Computed values

crystal; space group; case; theory; remark; result
one H substituting for O in amorphous Ga2O3; -; charge 0, with H bonded to Ga at 1.69 Å, Ga at 1.93 Å, Ga at 2.06 Å, and 2.42 Å from the nearest O; DFT (r2SCAN); a learned potential made the glass; Bader charge of H -0.44 e
gas-phase reaction ZnCl2 + H2S → ZnCl(SH) + HCl; -; -; PBE0-D3(BJ); not checked against measurements; "reaction enthalpy at 298 K 28.0 kJ/mol; reaction entropy at 298 K and 1 bar 11 J/(mol K)"
single Ti atom on freestanding monolayer 1H-MoS2 with a V_Mo defect; -; -; RPBE on r2SCAN+rVV10 geometries; the same calculation in r2SCAN+rVV10 missed its lab check; "binding energy (at its deepest site, against the free atom, positive if bound) 11.70 eV; energy relative to an adatom on the pristine sheet (at its deepest site) -9.62 eV"
D022 Al3Hf; I4/mmm; D022 structure; RPBE; not checked against measurements; "ballistic conductance per area (across the (001) plane) 0.461 ×10¹⁵ S/m²; ballistic conductance per area (across the (100) plane) 0.511 ×10¹⁵ S/m²; ballistic conductance per area (across the (110) plane) 0.455 ×10¹⁵ S/m²; ballistic conductance per area (across the (101) plane) 0.505 ×10¹⁵ S/m²; ballistic conductance per area (across the (111) plane) 0.463 ×10¹⁵ S/m²; ballistic conductance per area (mean over all planes) 0.483 ×10¹⁵ S/m²"
bare Ru(0001) surface; -; "reaction HfCp(NMe2)3 → Hf(C5H5)(NMe2)2* + NMe2* (HfCp(NMe2)3 = (cyclopentadienyl)tris(dimethylamido)hafnium) at a full inhibitor layer of butanethiol (bound by BuSH → C4H9S* + ½ H2; 5.7 per nm²), 1.57 nm² cell, gas at 10 Pa"; transition-state theory on rev-vdW-DF2//r2SCAN+rVV10; "not checked against measurements; a surface atom is drawn up, over an unknown barrier; from a constrained structure, not a true saddle; the inhibitors move aside, over an unknown barrier; with estimated vibrations"; log10 of the rate constant of the reaction from the adsorbed state in s⁻¹ (250 °C) -72.5
free pair of neutral beryllium and calcium atoms; -; lowest electronic state found, relative to the separate atoms; scalar-relativistic Hartree-Fock; not checked against measurements; "interaction energy (2.2 Å apart) 1.507 eV; interaction energy (2.4 Å apart) 0.844 eV; interaction energy (2.6 Å apart) 0.489 eV; interaction energy (2.8 Å apart) 0.161 eV"
amorphous InGaZnO_x (In/Ga/Zn molar ratio 3/1/1); -; "O atom (bonded to 4 In; 3.52 Å from the defect) at interstitial H (charge -1; as a hydroxyl; nearest metals In at 2.7 Å, In at 2.7 Å, In at 3.0 Å, In at 3.3 Å and In at 3.5 Å)"; DFT (r2SCAN); "such values missed their lab check; a learned potential made the glass; it may ionize in a larger cell; metals trap two of the electrons, and in HSE06 such forms are almost never as stable as charge +1"; "quadrupole coupling C_Q of ¹⁷O 2.19 MHz; field-gradient asymmetry η 0.32"
bare Cu(111) surface; -; reaction Co(CO)3(NO) → Co(CO)3* + NO*, 0.88 nm² cell; r2SCAN+rVV10; a structure isn't fully relaxed; "Co-N distance at the transition state (a bond that the reaction breaks) 2.46 Å; lower bound on the transition state's imaginary frequency 182 cm-1"
4H-SiC; P63mc; O on C's site next to interstitial O, 4H polytype, charge 0, C1 but nearly Cs symmetry, local vibrational mode: the 2nd highest of 3, an asymmetric Si-O-Si stretch; DFT (r2SCAN); -; isotope shift of the harmonic wavenumber (¹⁸O in place of ¹⁶O at both of the defect's O) -47.7 cm-1
the reaction Mo(PhEt)2* → Mo(cyclo[C(CHCH3)CHCHCHCHCH])(PhEt)* + H* on Mo(110) precovered with 9.1 NH per nm²; -; 1.75 nm² cell, PhEt: ethylbenzene; harmonic transition-state theory on optB88-vdW//rev-vdW-DF2; "the same calculation in rev-vdW-DF2 missed its lab check on clean surfaces' barriers; the program warned about an electronic state; the layer rearranges into a higher form than its reference, and a lower one may exist; may be too fast, as any rise to the separated fragments isn't counted"; "log10 of the forward rate constant in s⁻¹ (200 °C) 5.7; log10 of the forward rate constant in s⁻¹ (300 °C) 6.9; log10 of the forward rate constant in s⁻¹ (400 °C) 7.7"
polar orthorhombic Hf0.5Zr0.5O2 with Si substituting for 6.25% of the cations; -; (001) film at -3% biaxial strain, one quasi-random Hf15Zr15Si2O64 cell, uniform polarization reversal through the tetragonal structure; DFT (r2SCAN); "the same calculation in r2SCAN+rVV10 missed its lab check; real films switch at far lower fields"; "intrinsic coercive field from the path's steepest slope (forward) 19.8 MV/cm; intrinsic coercive field from the path's steepest slope (backward) 17.1 MV/cm"
first transition state in the aqueous cleavage of the Si-O bond of Si(CH2Cl)(OH)2-OSiH3 (a cluster model of a low-k film or a silane's monolayer) by water; -; "3 further explicit waters, in pure water, associative path; at this point: Si-O forms and 2 H transfers"; B3LYP-D4/C-PCM; -; "Si-O distance (bond to the leaving group) 1.765 Å; magnitude of the imaginary frequency 636 cm-1; Si-O distance (forming bond) 1.797 Å; angle between the forming bond and the bond to the leaving group 176 degrees"